Computed values

* (11-20) AlGa₄N₂As₃ surface in R3m, rhombohedral, 7.3-Å-thick slab: HSE06 CBM depth below vacuum 3.6 eV
* GaAl4P4As in Imm2, (100) surface, 5.8 Å film: N12-SX CBM depth below vacuum 4.9 eV
* (110) Fr₂Se surface in Fm-3m, cubic, 11.9-Å-thick slab: GAM CBM depth below vacuum 2.1 eV
* (10-10) hexagonal sodium phosphide surface in P6₃/mmc, hexagonal, 4.3-Å-thick slab: PBEsol CBM depth below vacuum 2.2 eV
* (010) Zn₂CdMgSe₄ surface in Cm, monoclinic, 10.3-Å-thick slab: r2SCAN+D3(BJ)-ATM CBM depth below vacuum 3.8 eV
* (10-10) CdPb₂Se₃ surface in P-3m1, trigonal, 3.6-Å-thick slab: r2SCAN CBM depth below vacuum 3.8 eV
* LuNbO4 in C2/m, (001) surface, 6.7 Å film: PBEsol CBM depth below vacuum 3.5 eV
* (100) arsenopyrite-type rhodium diphosphide surface, 15.8-Å-thick slab: rSCAN CBM depth below vacuum 5.3 eV
* (001) MgCaS₂ surface in Cmcm, orthorhombic, 8.2-Å-thick slab: PBEsol+D3(BJ) CBM depth below vacuum 2.1 eV
* hafnium oxide (HfO₂) in C2/m, monoclinic, (100) facet, 10.3-Å-thick slab: r2SCAN CBM depth below vacuum 2.7 eV; vs lab value: HfO2 (phase not stated): electron affinity = 2.5 eV
* (010) TlHClBr surface in Cm, monoclinic, 10.0-Å-thick slab: HLE17 CBM depth below vacuum 2.7 eV
* Sb2SSeI2 in Pm, sheet, 2 layers: r2SCAN+D3(BJ) (remark: doubtful) CBM depth below vacuum 4.2 eV
* (010) AlIn₂As₃ surface in Imm2, orthorhombic, 18.9-Å-thick slab: LDA CBM depth below vacuum 4.6 eV
* LaBS3 in P21/m, (100) surface, 15.1 Å film: HISS CBM depth below vacuum 3.6 eV
* (100) AlBP₂ surface in Pmn2₁, orthorhombic, 8.6-Å-thick slab: SCAN+rVV10 CBM depth below vacuum 3.9 eV
* (11-20) HgSnS₂ surface in P-3m1, trigonal, 7.3-Å-thick slab: PBEsol CBM depth below vacuum 4.3 eV